Computed values

Formula & Space group & Method & Average Br-site bond length (5 nearest neighbors) [Å] \\
\hline
C₁₀H₁₀Br₄N₂Pt & C2/m & rVV10 & 2.772 \\